Computed values

Calculations on Ag6MnF12 (R-3) with r²SCAN+U yield a net magnetic moment of 0.05 μB per atom. Calculations on V2CaO4 (No. 11) with r²SCAN+U yield a net magnetic moment of 0.00 μB per atom.